Calculated properties

According to r²SCAN on HSE06 geometries, the Si–Si complex (SiAl–SiAl) in θ-alumina [C2/m, No. 12] (charge +1, spin 1/2, on the Al site with 4 O at a mean 1.77 Å and the Al site with 4 O at a mean 1.77 Å, about Cs symmetry, nucleus: Al with 6 O at 1.86 to 2.00 Å, 3.31 Å from the atom with the most spin) (remark: this charge is never the stable one) has an aluminum-27 nuclear quadrupole coupling eQV_zz/h of 3.34 MHz and a Voronoi atomic spin population ρ of 0.019 electrons.